Crystal & Symmetry & Functional & Mean distance from Na to its 8 nearest neighbours [Å] \\
\hline
RbNaCuAs & P21/m & PBEsol & 3.145 \\
triclinic K3NaH4S4 & P1, triclinic & PBEsol & 3.028 \\